DFT results

Compound & Space group & System & Theory & Remark & Result \\
\hline
monoclinic potassium zirconium titanium oxide K2ZrTiO6 & P2/m, No. 10 & m/n superlattice, m = 2, n = 2 & DFT (PBEsol) & doubtful & m_h* (harmonic average over directions) 3.822 m_e \\
beta-cristobalite SiO2 & I-42d & - & HSE06 hybrid DFT & doubtful: two programs disagree under PBEsol & m_h* (harmonic average over directions) 2.494 m_e \\
trigonal ordered Mg0.5Zn0.5S & P3m1, No. 156 & m/n superlattice, m = 1, n = 1 & WC & - & m_h* (harmonic average over directions) 0.499 m_e; modulus of rigidity (Hill average) 21.41 GPa; Young's modulus (Voigt–Reuss–Hill average) 57.77 GPa; Poisson's ratio from the Hill-averaged bulk and shear moduli 0.349; isotropic aggregate V_P 5.563 km/s; aggregate shear-wave velocity V_S 2.680 km/s \\
tetragonal LiCuAl2Se2S2 & P-4, No. 81 & m/n superlattice, m = 2, n = 2 & r2SCAN meta-GGA & doubtful & m_h* (harmonic average over directions) 1.381 m_e \\
LiNbFeSn & F-43m & - & HLE16 & doubtful & m_h* (harmonic average over directions) 1.132 m_e \\
monoclinic Mg2Zn2Cd2S4TeSe & Cm, No. 8 & m/n superlattice, m = 1, n = 1 & DFT (PBEsol) & - & m_h* (harmonic average over directions) 0.292 m_e \\
monoclinic magnesium manganese tungsten oxide MgMnW2O8 & P2, No. 3 & m/n superlattice, m = 1, n = 1 & r2SCAN+rVV10 & not the ground state; doubtful & m_h* (harmonic average over directions) 2.222 m_e \\
trigonal ordered Al0.5Ga0.5N & P3m1, No. 156 & m/n superlattice, m = 1, n = 1 & vdW-DF-cx & - & m_h* (harmonic average over directions) 0.626 m_e; modulus of rigidity (Hill average) 110.2 GPa; Young's modulus (Voigt–Reuss–Hill average) 276.7 GPa; Poisson's ratio from the Hill-averaged bulk and shear moduli 0.256; H_V (empirical estimate) 16.64 GPa; isotropic aggregate V_P 8.497 km/s \\
monoclinic lanthanum yttrium tantalum oxide LaYTa2O8 & P2, No. 3 & m/n superlattice, m = 1, n = 1 & DFT (PBEsol) & - & m_h* (harmonic average over directions) 2.056 m_e \\
tetragonal cadmium germanium nitride & I-42d, No. 122 & - & LAK & doubtful & m_h* (harmonic average over directions) 1.253 m_e \\
tetragonal Ga2VPO8 & P-4, No. 81 & m/n superlattice, m = 1, n = 1 & r2SCAN meta-GGA & doubtful & m_h* (harmonic average over directions) 8.641 m_e \\
scheelite-type BaMoO4 & I41/a & - & DFT (PBEsol) & doubtful: two programs disagree under PBEsol & m_h* (harmonic average over directions) 3.163 m_e \\
orthorhombic scandium aluminum telluride ScAlTe3 & Pmm2, No. 25 & m/n superlattice, m = 2, n = 2 & MS1 & - & m_h* (harmonic average over directions) 0.827 m_e \\
CuInSeS & Pmm2 & 1 + 1 superlattice & r2SCAN meta-GGA & doubtful: the gap is so narrow that the bands may be inverted & m_h* (harmonic average over directions) 0.433 m_e \\
tetragonal rutile tin(IV) oxide & - & - & DFT (PBEsol) & - & m_h* (harmonic average over directions) 1.390 m_e \\
orthorhombic Tl2K2SeS & Pmc2_1, No. 26 & m/n superlattice, m = 1, n = 1 & WC & - & m_h* (harmonic average over directions) 1.468 m_e \\
orthorhombic MgCdZnHgSe4 & Pmm2, No. 25 & m/n superlattice, m = 1, n = 1 & r2SCAN meta-GGA & - & m_h* (harmonic average over directions) 0.289 m_e \\
monoclinic ordered InSe0.5S0.5 & P2/m, No. 10 & m/n superlattice, m = 1, n = 1 & vdW-DF3-opt1 & doubtful: it relaxed to a cell whose proportions differ from the given one's by over 8% & m_h* (harmonic average over directions) 0.309 m_e \\
trigonal YLuH2ClI3 & P3m1, No. 156 & m/n superlattice, m = 2, n = 2 & rVV10 & - & m_h* (harmonic average over directions) 1.603 m_e \\
Fe4Ti2SiGe & P4/nmm & 2 + 2 superlattice & r2SCAN meta-GGA & - & m_h* (harmonic average over directions) 0.441 m_e \\
orthorhombic In3Ga3P4As2 & C222, No. 21 & m/n superlattice, m = 1, n = 1 & DFT-LDA & - & m_h* (harmonic average over directions) 0.096 m_e \\
monoclinic Ca2Mg4Se3S3 & P2/m, No. 10 & m/n superlattice, m = 1, n = 1 & DFT-LDA & - & m_h* (harmonic average over directions) 0.419 m_e \\
monoclinic Cs2SnGeCl2Br4 & Cm, No. 8 & m/n superlattice, m = 1, n = 1 & DFT (PBEsol) & - & m_h* (harmonic average over directions) 0.053 m_e \\
CsRbZn2P2 & P-3m1 & - & SCAN+rVV10 & - & m_h* (harmonic average over directions) 0.210 m_e \\